Q: What does r2SCAN+U give for FeAl3O6 in R-3?
A: The density is 4.32 g/cm³.